bare Mo(110) as against amorphous SiO2 with 4.1 × 10¹⁴ OH/cm², initial uptake of MoCl5 after the inhibitor diethyl disulfide (100 Pa; a full layer wherever it stays), precursor supplied at 10 Pa; transition-state theory on optB88-vdW//r2SCAN+rVV10 (no better than guessing on published processes) (remark: r2SCAN+rVV10 missed its lab check on sticking probabilities; first steps on ideal surfaces, not a film's selectivity; one patch of a glass that a learned potential made; the slab has a lower form; this approach missed its lab check on selectivity; uptake on Mo(110) is rough; uptake on SiO2 may be too low); log10 of the uptake rate ratio of Mo(110) to SiO2 at 250 °C 0.0; log10 of the uptake rate ratio of Mo(110) to SiO2 at 400 °C 0.4; log10 of the uptake rate ratio of Mo(110) to SiO2 at 550 °C 1.0